DFT results

When TiNbMn$_4$ (P$\bar{3}$m1) is calculated with DFT (PBEsol), the cell length a is 4.717 Å, the unit cell dimension c is 7.753 Å, the density is 8.015 g/cm³ and the average nearest-neighbor distance ⟨d$_{NN}$⟩ is 2.456 Å.

We ran TASK on tungsten(VI) oxide (WO$_3$) (P6$_3$22) and found that its median ħω of optical transitions is 4.929 eV.

We ran DFT (r2SCAN) on Y$_6$AsS$_4$ (Cmcm) and found that its formation enthalpy is -1.99 eV per atom.

When Sr$_2$Pd$_2$Ag (C2/c) is calculated with DFT (r2SCAN), the elastic Debye temperature θ$_D$ is 203.0 K.